We ran PBEsol+DMFT on substitutional hafnium on the vanadium site (Hf_V) in B2 VRu (1/16 substitution) and found that its maximum PM-phase persistent d-shell moment is 0.499 Bohr magnetons and its maximum equal-time d-shell moment is 1.908 Bohr magnetons.

We ran SevenNet-l3i5 (machine-learned potential) on Si substituting for Ge in HfCoGe (space group P4/nmm) (1 in 8) and found that its ΔE_sub is -0.5 eV.

We ran HSE06 on substitutional cadmium on the palladium site (Cd_Pd) in PdAl2 (space group No. 225) (1/16 substitution) (remark: doubtful) and found that its density of states within about 0.4 eV of the Fermi energy is 0.271 states/eV per atom.

When CdGeO3 (space group R-3c) is calculated with SCAN, the conduction-band effective mass is 0.20 m₀.

When a sheet of MgVI4 is calculated with HSE06, the IP is 6.4 eV.

When a neutral Rb vacancy in RbNaO (space group P4/nmm) (24-atom cell) is calculated with r²SCAN, the mean outward NN displacement Δr around the defect is -0.061 Å and the largest displacement of a host atom is 0.222 Å.

When Zn substituting for Tl (next to 3 F and 3 O) in Tl3TeO3F3 (space group R3) (1 in 9) is calculated with HSE06, the calculated electronic gap between occupied and empty levels is 1.280 eV, the M_tot per cell is 1 Bohr magnetons and the maximum local spin moment is 0.286 Bohr magnetons.

When a neutral thallium antisite on the bromine site (Tl_Br) in TlCdAsBr6 (space group No. 149) (periodic cell with 27 atoms) is calculated with PBEsol, the mean outward NN displacement Δr around the defect is 0.270 Å and the largest displacement of a host atom is 1.184 Å.

When Y3O4Br (space group No. 63) is calculated with HSE06, the calculated max. energy gap near EF is 5.818 eV and the calculated electronic gap between occupied and empty levels is 5.818 eV.

When substitutional cobalt on the zinc site (Co_Zn) (site 2 of 5) in ZnS (zinc sulfide) (space group No. 8) (1/15 substitution) is calculated with HSE06, the cell length a is 6.638 Å, the unit-cell parameter b is 3.833 Å, the lattice constant c is 15.84 Å, the ⟨dNN⟩ (dopant site, 4-fold coordination) is 2.335 Å and the relative change in volume per atom is -0.133 %.

We ran r²SCAN on the (10-11) surface of Ta6Al7 (space group R-3m) (4.4 Å film) and found that its average nearest-neighbor distance is 2.594 Å, its distance between the top and bottom atomic planes of the slab is 3.681 Å and its min. internuclear distance is 2.493 Å.

When ZrAuIn2 (space group No. 123) is calculated with vdW-DF2, the calculated bandgap is 0.0 eV.

We ran LDA on the (100) surface of MgAgCu2 (space group I-4m2) (3.8 Å film) and found that its density of states within about 0.2 eV of the Fermi energy is 0.402 states/eV per atom.

When Mg2Pt5As2 (space group No. 123) is calculated with PBEsol, the enthalpy of formation is -0.5 eV atom⁻¹.

When Mg2ZrRh (space group No. 99) is calculated with PET-MAD-S 1.6 (machine-learned potential) (remark: doubtful: it relaxed to a cell whose proportions differ from the given one's by over 8%; without LO-TO splitting), the ω_max(Γ) is 273 1/cm.

When Ti2Mn2Co2SnGe (space group No. 115) is calculated with r²SCAN, the volume per atom is 13 A^3/atom.

We ran PBEsol on substitutional nitrogen on the sulfur site (N_S) (site 1 of 2) in Zn3S2Se (space group No. 156) (25% N substitution) and found that its lattice constant c is 9.401 Å, its ⟨dNN⟩ (dopant site, 4-fold coordination) is 2.286 Å and its relative change in volume per atom is -4.464 %.

When Sc5Rh6Ga (space group No. 71) is calculated with MACE-MPA-0 (machine-learned potential), the volume per atom is 16 A^3/atom.

We ran PBEsol+DMFT on substitutional gold on the iron site (Au_Fe) in Cu3FeS4 (space group No. 121) (1/4 substitution) and found that its maximum PM-phase persistent d-shell moment is 2.233 Bohr magnetons and its maximum equal-time d-shell moment is 2.670 Bohr magnetons.

When MgYAl4(10-10) surface (space group No. 164) (14.3 Å thick film) is calculated with r²SCAN, the electron work function is 3.5 eV.

When ScVSb(001) surface (space group No. 62) (12.6 Å thick film) is calculated with HSE06, the density of states within about 0.2 eV of the Fermi energy is 0.456 states/eV per atom.

We ran PBEsol on a neutral gold antisite on the platinum site (Au_Pt) (next to 2 Au and 10 Pt) in Pt8Au (space group No. 139) (Pt-rich environment, 27 atoms per supercell) and found that its energy of formation is -0.2 eV.

When a neutral cobalt vacancy (V_Co) in Nb2RhCo (space group No. 123) (periodic cell with 32 atoms) is calculated with PBEsol+DMFT, the maximum PM-phase persistent d-shell moment is 0.288 Bohr magnetons and the maximum equal-time d-shell moment is 1.745 Bohr magnetons.

We ran r²SCAN on In3Ga4P6As (space group No. 8) and found that its calculated max. energy gap near EF is 1.369 eV and its calculated electronic gap between occupied and empty levels is 1.369 eV.

When Sr2Ca2Mg(110) surface (space group No. 139) (14.7 Å thick film) is calculated with MACE-MPA-0 (machine-learned potential), the E_surf is 0.4 J/m2.

We ran r²SCAN+SOC on a neutral magnesium antisite on the platinum site (Mg_Pt) (next to 8 Mg and 6 Pt) in Mg5IrPt4 (space group No. 123) (vs. pure elements, 40 atoms/cell) (remark: doubtful: it includes the strain energy of another functional's geometry) and found that its energy of formation is 1.6 eV.

When HfTaGe(101) surface (space group No. 129) (10.2 Å thick film) is calculated with HISS+SOC, the electron work function is 3.5 eV.

When a sheet of Ga4Se3S (space group C2/m) (3 layers) is calculated with HSE06+D3(BJ) (remark: doubtful), the conduction-band effective mass is 0.30 m₀.

We ran r²SCAN-L on YNi2Ga (space group No. 166) and found that its calculated bandgap is 0.0 eV.

When the (100) surface of MnFe2Ni3 (space group P4/nmm) (5.2 Å film) is calculated with r²SCAN, the density of states within about 0.2 eV of the Fermi energy is 0.701 states/eV per atom, the spin polarization near the Fermi level is -57.83 % and the maximum local spin moment is 4.160 Bohr magnetons.

We ran LDA on Hf2Se3 (space group R-3) (remark: doubtful: it includes the strain energy of another functional's geometry) and found that its enthalpy of formation is -1.3 eV atom⁻¹.

When Pt (platinum) (space group No. 139) is calculated with HSE12s, the density of states within about 0.4 eV of the Fermi energy is 1.186 states/eV per atom.